Computed values

According to r²SCAN + spin-orbit coupling, In2SiTe (I-42d) (remark: The undoped crystal's own electrons and holes change the coefficient by 10 μV/K or more up to 10¹⁸ per cm³ at 900 K, and the second set's often at heavier doping and lower temperature too. Those values hang on the gap, and on giving electrons and holes the same relaxation time. r2SCAN usually makes a gap too narrow. HSE06 gives these bands a gap of 0.98 eV) has an electrical conductivity per relaxation time σ/τ of the undoped material at 600 K of 0.0021 ×10¹⁸ per Ω m s and an electrical conductivity per relaxation time σ/τ of the undoped material at 900 K of 0.045 ×10¹⁸ per Ω m s.

At the HSE06 + spin-orbit coupling level, BiCuZrS4 (Imma) shows an electrical conductivity per relaxation time σ/τ of the undoped material at 600 K of 0.00084 ×10¹⁸ per Ω m s and an electrical conductivity per relaxation time σ/τ of the undoped material at 900 K of 0.028 ×10¹⁸ per Ω m s.

According to HSE06 + spin-orbit coupling, rhombohedral bismuth selenide (R-3m) has an undoped electrical conductivity over relaxation time along the a axis at 300 K of 0.084 ×10¹⁸ per Ω m s, an undoped electrical conductivity over relaxation time along the a axis at 600 K of 0.70 ×10¹⁸ per Ω m s, an undoped electrical conductivity over relaxation time along the a axis at 900 K of 2.2 ×10¹⁸ per Ω m s, a ratio of c-axis electrical conductivity to relaxation time at 300 K without doping of 0.026 ×10¹⁸ per Ω m s, a ratio of c-axis electrical conductivity to relaxation time at 600 K without doping of 0.18 ×10¹⁸ per Ω m s and a ratio of c-axis electrical conductivity to relaxation time at 900 K without doping of 0.52 ×10¹⁸ per Ω m s.

According to r²SCAN + spin-orbit coupling, CdSiAsP (I2_12_12_1) has an electrical conductivity per relaxation time σ/τ of the undoped material at 900 K of 0.00066 ×10¹⁸ per Ω m s.

At the r²SCAN + spin-orbit coupling level, chalcopyrite copper gallium diselenide (remark: The undoped crystal's own electrons and holes change the coefficient by 10 μV/K or more up to 10¹⁸ per cm³ at 600 K and up to 10¹⁹ at 900 K, and the second set's often at heavier doping and lower temperature too. Those values, of which some even have their sign reversed, hang on the gap, and on giving electrons and holes the same relaxation time. r2SCAN usually makes a gap too narrow. HSE06 gives these bands a gap of 1.30 eV) shows an electrical conductivity per relaxation time σ/τ of the undoped material at 300 K of 3e-05 ×10¹⁸ per Ω m s, an electrical conductivity per relaxation time σ/τ of the undoped material at 600 K of 0.019 ×10¹⁸ per Ω m s and an electrical conductivity per relaxation time σ/τ of the undoped material at 900 K of 0.21 ×10¹⁸ per Ω m s.

At the HSE06 + spin-orbit coupling level, cubic silicon diarsenide shows an electrical conductivity per relaxation time σ/τ of the undoped material at 300 K of 190 ×10¹⁸ per Ω m s, an electrical conductivity per relaxation time σ/τ of the undoped material at 600 K of 190 ×10¹⁸ per Ω m s and an electrical conductivity per relaxation time σ/τ of the undoped material at 900 K of 190 ×10¹⁸ per Ω m s.

At the r²SCAN + spin-orbit coupling level, BiOSe (I4/mmm) (remark: The undoped crystal's own electrons and holes change the coefficient by 10 μV/K or more up to 10¹⁹ per cm³ at 600 K and up to 10²⁰ at 900 K, and the second set's often at heavier doping and lower temperature too. Those values, of which some even have their sign reversed, hang on the gap, and on giving electrons and holes the same relaxation time. r2SCAN usually makes a gap too narrow. HSE06 gives these bands a gap of 0.86 eV) shows an undoped electrical conductivity over relaxation time along the a axis at 300 K of 0.00057 ×10¹⁸ per Ω m s, an undoped electrical conductivity over relaxation time along the a axis at 600 K of 0.22 ×10¹⁸ per Ω m s, an undoped electrical conductivity over relaxation time along the a axis at 900 K of 2.0 ×10¹⁸ per Ω m s, a ratio of c-axis electrical conductivity to relaxation time at 300 K without doping of 0.00012 ×10¹⁸ per Ω m s, a ratio of c-axis electrical conductivity to relaxation time at 600 K without doping of 0.058 ×10¹⁸ per Ω m s and a ratio of c-axis electrical conductivity to relaxation time at 900 K without doping of 0.58 ×10¹⁸ per Ω m s.

At the HSE06 + spin-orbit coupling level, In2SiTe6 (C2/c) shows a σ/τ in the direction of maximum conductivity at zero doping and T = 600 K of 0.00019 ×10¹⁸ per Ω m s, a σ/τ in the direction of maximum conductivity at zero doping and T = 900 K of 0.015 ×10¹⁸ per Ω m s, a σ/τ (no doping, second principal direction, T = 600 K) of 5.5e-05 ×10¹⁸ per Ω m s, a σ/τ (no doping, second principal direction, T = 900 K) of 0.0043 ×10¹⁸ per Ω m s, an intrinsic conductivity per relaxation time σ/τ at 600 K along the least conductive axis of 5e-05 ×10¹⁸ per Ω m s and an intrinsic conductivity per relaxation time σ/τ at 900 K along the least conductive axis of 0.0039 ×10¹⁸ per Ω m s.

At the r²SCAN + spin-orbit coupling level, HgCdTeSe (R3m) (remark: The undoped crystal's own electrons and holes change the coefficient by 10 μV/K or more up to 10¹⁹ per cm³ at 300 K, up to 10¹⁹ at 600 K and up to 10²⁰ at 900 K, and the second set's often at heavier doping and lower temperature too. Those values, of which some even have their sign reversed, hang on the overlap, and on giving electrons and holes the same relaxation time. r2SCAN can close a real gap. HSE06 gives these bands a gap of 0.10 eV) shows an electrical conductivity per relaxation time σ/τ of the undoped material at 300 K of 0.63 ×10¹⁸ per Ω m s, an electrical conductivity per relaxation time σ/τ of the undoped material at 600 K of 1.6 ×10¹⁸ per Ω m s and an electrical conductivity per relaxation time σ/τ of the undoped material at 900 K of 2.8 ×10¹⁸ per Ω m s.

At the HSE06 + spin-orbit coupling level, LiSi2B (P4_2/nmc) shows an undoped electrical conductivity over relaxation time along the a axis at 900 K of 0.00051 ×10¹⁸ per Ω m s and a ratio of c-axis electrical conductivity to relaxation time at 900 K without doping of 0.00047 ×10¹⁸ per Ω m s.

According to HSE06 + spin-orbit coupling, hexagonal tungsten disilicide has an undoped electrical conductivity over relaxation time along the a axis at 300 K of 0.0011 ×10¹⁸ per Ω m s, an undoped electrical conductivity over relaxation time along the a axis at 600 K of 0.16 ×10¹⁸ per Ω m s, an undoped electrical conductivity over relaxation time along the a axis at 900 K of 1.2 ×10¹⁸ per Ω m s, a ratio of c-axis electrical conductivity to relaxation time at 300 K without doping of 0.0014 ×10¹⁸ per Ω m s, a ratio of c-axis electrical conductivity to relaxation time at 600 K without doping of 0.20 ×10¹⁸ per Ω m s and a ratio of c-axis electrical conductivity to relaxation time at 900 K without doping of 1.5 ×10¹⁸ per Ω m s.

At the r²SCAN + spin-orbit coupling level, GST124 (GeSb2Te4) (R3m) (remark: The undoped crystal's own electrons and holes change the coefficient by 10 μV/K or more up to 10¹⁹ per cm³ at 300 K, up to 10²⁰ at 600 K and up to 10²⁰ at 900 K, and the second set's often at heavier doping and lower temperature too. Those values hang on the overlap, and on giving electrons and holes the same relaxation time. r2SCAN can close a real gap. HSE06 gives these bands no gap) shows an undoped electrical conductivity over relaxation time along the a axis at 300 K of 5.7 ×10¹⁸ per Ω m s, an undoped electrical conductivity over relaxation time along the a axis at 600 K of 7.5 ×10¹⁸ per Ω m s, an undoped electrical conductivity over relaxation time along the a axis at 900 K of 10 ×10¹⁸ per Ω m s, a ratio of c-axis electrical conductivity to relaxation time at 300 K without doping of 2.7 ×10¹⁸ per Ω m s, a ratio of c-axis electrical conductivity to relaxation time at 600 K without doping of 3.0 ×10¹⁸ per Ω m s and a ratio of c-axis electrical conductivity to relaxation time at 900 K without doping of 4.0 ×10¹⁸ per Ω m s.